First-principles data

compound  symmetry  case  method  remark  initial-state As 3d binding-energy shift from the perfect crystal (one atom 5.0 Å from the defect's centre, the higher in value of 2 sorts there) [eV]  initial-state As 3d binding-energy shift from the perfect crystal (one atom 5.3 Å from the defect's centre) [eV]  initial-state As 3d binding-energy shift from the perfect crystal (one atom 5.7 Å from the defect's centre) [eV]
zincblende GaAs  No. 216  antisite Ga on the As sublattice next to O on the As site, charge +1  r2SCAN meta-GGA  such values missed their lab check; the ground state's spin is unsure; one k-point can split like atoms by about 0.3 eV  0.26  0.36  0.21